Mn(CO)5⁻ formation through loss of neutral SiH3 in DEA to gaseous Mn(SiH3)(CO)5
functional: ωB97M-V//ωB97X-D3(BJ)
remark: not checked against measurements; far from the other functionals; the double hybrid and the other functionals disagree
thermochemical threshold energy at 0 K: 0.46 eV

thermal-mode ALD of Mo5Si3, step 1 Mo(C6H6)2, step 2 SiH4, on the Si-terminated Mo5Si3(110) growth surface, doses: 10 Pa for 2 s then 100 Pa for 10 s, with 5 s purges
functional: a mean-field microkinetic model on r²SCAN+rVV10//rev-vdW-DF2 (worse than guessing on published processes)
remark: this model missed its lab check; the model has no sink for the precursor's carbon, so any that stays limits growth; no growth of Mo5Si3, with solid SiC favoured; that may be false, as this functional puts deposition too far uphill; the lack of growth may be false, as a ligand can't leave in the model
net Mo growth per cycle (200 °C): 0.00 atoms/nm²
net Si growth per cycle (200 °C): 0.00 atoms/nm²
net Mo growth per cycle (300 °C): 0.00 atoms/nm²
net Si growth per cycle (300 °C): 0.00 atoms/nm²

TiO2-terminated tetragonal SrTiO3(001), initially clean, with 14.9 HF nm⁻² adsorbed, 1.21 nm² slab cell
functional: r²SCAN+rVV10
remark: a rebuilt layer, which a real surface needn't reach; from a provisional projection
mean ICOHP of the intact back bonds to Sr before the modification (lifted surface O bonded to 2 H of the added atoms): -0.56 eV
mean ICOHP of the intact back bonds to Sr after the modification (lifted surface O bonded to 2 H of the added atoms): -1.19 eV

gas-phase protolysis Co(EtCp)2 + HCOOH → Co(EtCp)(HCOO) + EtCpH, EtCpH: 1-ethylcyclopentadiene
functional: transition-state theory with Eckart tunneling on PW6B95-D3(BJ)//ωB97X-D3(BJ)
remark: the same calculation in ωB97M-V missed its lab check on rates; needs a change of spin, so may be far slower; another path, which needs no crossing of spins, may set the rate
log10 of the rate constant in cm³ molecule⁻¹ s⁻¹ (100 °C, quartet path, high-pressure limit): -21.8
log10 of the rate constant in cm³ molecule⁻¹ s⁻¹ (200 °C, quartet path, high-pressure limit): -20.2
log10 of the rate constant in cm³ molecule⁻¹ s⁻¹ (300 °C, quartet path, high-pressure limit): -19.2
log10 of the rate constant in cm³ molecule⁻¹ s⁻¹ (400 °C, quartet path, high-pressure limit): -18.4